{"compound": "V3Mo intermetallic", "space_group": "Fm-3m, #225", "method": "DFT-r2SCAN", "total magnetic moment per atom [μ_B/atom]": 0.0}
{"compound": "Rh2CuInB", "space_group": "P4/mmm", "method": "DFT-r2SCAN", "average Bader charge of Rh [e]": -0.42, "average Bader charge of Cu [e]": 0.20, "average Bader charge of In [e]": 0.75, "average Bader charge of B [e]": -0.12}
{"compound": "CsTlZrF6", "space_group": "P312", "method": "DFT-HSE06", "calculated Eg [eV]": 6.3}
{"compound": "Hf2RhIrBi2 intermetallic", "space_group": "Pm, #6", "system": "193Ir Mössbauer resonance", "method": "DFT-r2SCAN", "average Mössbauer isomer shift (IS) referenced to iridium metal [mm/s]": 0.41}
{"compound": "HfZrCSb", "space_group": "P-3m1, #164", "method": "DFT-r2SCAN", "Hf 5d projected DOS at the Fermi level (states/eV per Hf atom)": 0.51, "Zr 4d projected DOS at the Fermi level (states/eV per Zr atom)": 0.57, "C 2p projected DOS at the Fermi level (states/eV per C atom)": 0.094, "Sb 5s projected DOS at the Fermi level (states/eV per Sb atom)": 0.024, "Sb 5p projected DOS at the Fermi level (states/eV per Sb atom)": 0.57}
{"compound": "Ga2TeS2", "space_group": "Cc, #9", "method": "r2SCAN+rVV10", "hole effective mass along a direction 7° from [10−1] [m_e]": 0.42, "hole effective mass along a direction 21° from [101] [m_e]": 2.0, "b-axis hole effective mass [m_e]": 3.3}
{"compound": "calcium scandium nickel germanide CaScNi2Ge2", "space_group": "P-3m1, #164", "method": "DFT-r2SCAN", "modulus of rigidity [GPa]": 52.7, "Young's modulus of elasticity [GPa]": 132, "Poisson ratio (ν)": 0.25, "ρ [g/cm3]": 5.52, "incompressibility K [GPa]": 84.3, "Ranganathan–Ostoja-Starzewski anisotropy index": 0.69}
{"compound": "MoRhPt2 intermetallic", "space_group": "Pmm2, #25", "method": "DFT-r2SCAN", "Mo 4d projected DOS at the Fermi level (states/eV per Mo atom)": 0.99, "Rh 4d projected DOS at the Fermi level (states/eV per Rh atom)": 0.61, "Pt 5d projected DOS at the Fermi level (states/eV per Pt atom)": 0.47}